trigonal Ag1 Cs2 I6 Pm1 [P3̄m1]; r2SCAN+rVV10; NN Ag–I separation: 3.05 angstrom; NN Pm–I separation: 3.08 angstrom; NN Cs–I separation: 4.19 angstrom
monoclinic Cu2 F7 Rb1 [C2/c]; r²SCAN; NN Cu–F separation: 1.74 angstrom; NN Rb–F separation: 2.84 angstrom
orthorhombic C2 Ga1 Ta4 [Cmcm]; r²SCAN; NN Ta–C separation: 2.16 angstrom; NN Ta–Ga separation: 2.57 angstrom
LiFeBO3 [P1]; r2SCAN+U; NN B–O separation: 1.37 angstrom; NN Li–O separation: 1.94 angstrom; NN Fe–O separation: 2.01 angstrom